crystal & symmetry & case & functional & impurity formation energy for a Fermi level at the center of the band gap [eV] \\
\hline
BePdI4 & Ibam & Li on Be's site & the study of a defect (r²SCAN+rVV10, against HSE06's band edges, with one trapped carrier's self-interaction removed) & 1.04 \\
As$_3$S$_4$Cl & Pmn2$_1$ & Ge incorporated on the As sublattice & the study of a defect (r²SCAN+rVV10, against HSE06's band edges) & 1.08 \\
Cd$_2$Zn$_2$PSe$_2$Br & Pc & Li incorporated on the Zn sublattice & the study of a defect (r²SCAN+rVV10, against HSE06's band edges, with one trapped carrier's self-interaction removed) & 1.39 \\
Se2O5 & P21/c & As on Se's site & the study of a defect (r²SCAN+rVV10, against HSE06's band edges, with one trapped carrier's self-interaction removed) & -0.16 \\
BaCa$_2$O$_3$ (barium calcium oxide) & P-3m1 & Na incorporated on the Ca sublattice & the study of a defect (r²SCAN, against HSE06's band edges, with one trapped carrier's self-interaction removed) & -0.32 \\
HoSeCl & Pmmn & Ca incorporated on the Ho sublattice & the study of a defect (r²SCAN+rVV10, against HSE06's band edges, with one trapped carrier's self-interaction removed) & 0.30 \\
LaIrO$_3$ (lanthanum iridium oxide) & Pnma & Ca incorporated on the La sublattice & the study of a defect (r²SCAN, against HSE06's band edges, with one trapped carrier's self-interaction removed) & -0.52 \\
Cu$_2$Zn$_3$Br$_8$ (copper zinc bromide) & P-4 & Li incorporated on the Zn sublattice & the study of a defect (r²SCAN+rVV10, against HSE06's band edges, with one trapped carrier's self-interaction removed) & -0.89 \\
Sc$_2$Ge$_3$Br$_{12}$ & Pm & Ga incorporated on the Ge sublattice & the study of a defect (r²SCAN+rVV10, against HSE06's band edges) & 0.92 \\
Sr$_2$GeO$_4$ & I4/mmm & Na incorporated on the Sr sublattice & the study of a defect (r²SCAN, against HSE06's band edges, with one trapped carrier's self-interaction removed) & 0.31 \\
CsSbSe$_2$ & P2$_1$/c & Sn incorporated on the Sb sublattice & the study of a defect (r²SCAN, against HSE06's band edges) & 0.67 \\
Y10Th5H4O20F6 & C2/m & Ca on Y's site & the study of a defect (r²SCAN, against HSE06's band edges) & 1.72 \\